Simulation summary

the Ru (21$\bar{3}$0) grain boundary was studied in DFT-r2SCAN, where its γ$_{GB}$ equals 1.869 J/m^2, its grain boundary excess volume equals 0.314 Å and its RA equals 0.612 fΩ m². Within ωB97M-V (Psi4), the insertion reaction of SiH$_2$ with the H$_3$C–GeH$_3$ σ bond is found to have a barrier to insertion of 57.39 kJ mol⁻¹. Within HSE06 (VASP, free layers: 2, layers: 4), an oxygen adlayer on a Cu(ML)/Cu/Ni(111) stack subjected to +3% strain is found to have an incremental adsorption energy of O from 1/2 to 1 ML coverage of 1.79 eV. Within DFT-r2SCAN, a Σ5(210) grain boundary in Rh with B in hole 1 is found to have an average segregation energy per defect of -1.13 eV, a γ$_{GB}$ of 0.36 J/m^2, a grain boundary excess volume of 0.542 Å and a RA of 0.378 fΩ m².